First-principles data

Formula, Functional, Remark, Point-defect segregation energy from bulk IrAl (negative if exothermic) [eV]
diffusion of the pair of substitutional Zr and a vacancy on Al sites along the Σ3 (111)[1-10] symmetric tilt grain boundary in CsCl-type IrAl, r2SCAN meta-GGA, not checked against measurements, -0.61